Simulation summary

VIOF6 (P-1) by hybrid DFT (HSE06) → calculated smallest direct gap 3.30 eV
zinc imide (Cc), gap: G0W0, wavelength: 589, thickness: 500 by r²SCAN with independent particles and G0W0's gap, at long wavelengths → zero-frequency IPA refractive index n(0) 2.03, static birefringence Δn (IPA) 0.134
K2CN2 (C2/m) by r²SCAN+rVV10 → net magnetization 0.0 μB per atom
BaSrTi2O6 (Fm-3m) by DFT (r2SCAN) → crystallographic density D_x 5.60 g/cc, energy relative to competing phases 11 meV per atom, cohesive energy of the solid 6.44 eV per atom